[r2SCAN+rVV10] Cd3Zn3S4Te2 (space group P3m1), neutral Vac(Te) defect (site 2 of 2), relative to the pure elements, supercell of 36 atoms: E_form = 3.2 eV
[GGA-PBEsol] Ca4AuGa3 (space group Pmm2), neutral Vac(Ca) defect (next to 2 Au and 5 Ga), relative to the pure elements, supercell of 32 atoms: E_form = 2.3 eV
[GGA-PBEsol] CoNi2Cu (space group I-4m2), neutral Vac(Ni) defect (site 1 of 2), relative to the pure elements, supercell of 36 atoms: E_form = 1.6 eV
[MS0] KYIn2Br6 (space group R3), neutral Y-on-In antisite (site 2 of 2), 30-atom cell, from the pure elements (remark: doubtful: it includes the strain energy of another functional's geometry): E_form = -0.4 eV